DFT results

rev-vdW-DF2 run on the reaction MoO2Cl2* + Zn* → MoO2Cl* + ZnCl* on Mo(110) precovered with 14.3 Zn per nm², 1.12 nm² cell (remark: this method missed its lab check on clean surfaces' barriers; the barrier may be too low, as DFT didn't follow the whole path; DFT didn't follow the whole path) finished: activation barrier with respect to the separately adsorbed reactants = 0.09 eV
rev-vdW-DF2 run on the reaction cyclo[CCH(O)CH2CH2CCHCH2CH2]* + O* → cyclo[CCH(O)CH2CH2CCHCH2CH]* + OH* on Ru(0001) (remark: this method missed its lab check) finished: activation barrier with respect to the separately adsorbed reactants = 1.32 eV